formula, space group, case, method, result, experiment
MgSb2SiTe6, Pnma, -, r²SCAN+rVV10, ρ_calc 5.18 g/cm^3; signed distance to the hull of all other phases (positive above) 96 meV/atom; atomization energy per atom 2.94 eV per atom, -
C14 Laves phase NbFe2, P63/mmc, (11-23) surface, r2SCAN, surface energy γ 2.76 J/m², -
MgCoSb6, P-3m1, -, r²SCAN+rVV10, net spin moment 0.00 μ_B/atom, -
TiTa7Fe4Ir6Sn8, P-4m2, -, r2SCAN, E_f -0.42 eV per atom, -
Cu6Sn, C2/m, -, r2SCAN, volume per atom 13.4 A^3/atom, -
Fe5Si3, P4/mmm, (111) slab, r2SCAN, surface energy γ 1.80 J/m², -
TiMn2C2, R-3m, -, r2SCAN, highest magnetic moment on any atom 2.18 Bohr magnetons; magnetic polarization J 1.00 T; magnitude of the spin polarization at the Fermi level 25 %; min(E_non-FM) − EFM 37.8 meV per magnetic atom, -
TiO2, C2, -, r2SCAN, ρ_calc 3.12 g/cm^3; signed distance to the hull of all other phases (positive above) 147 meV/atom; atomization energy per atom 6.63 eV per atom, "TiO2 (phase not stated): cohesive energy = 436 kcal/mol (298 K); TiO2 (rutile, P42/mnm): density = 4.23 g/cm³"
MnFe3F10, P1, -, r²SCAN+U, ρ_calc 3.70 g/cm^3, -
TaMn2Fe6, R-3, -, r2SCAN, calculated energy band gap 0.00 eV, -
Ni2Fe6O9(TeO3)2, R32, -, r²SCAN+U+rVV10, highest magnetic moment on any atom 3.88 Bohr magnetons; magnetic polarization J 0.00 T; min(E_non-FM) − EFM -192 meV per magnetic atom, -
MgB4O7, Iba2, -, r²SCAN+rVV10, volume per atom 9.5 A^3/atom, -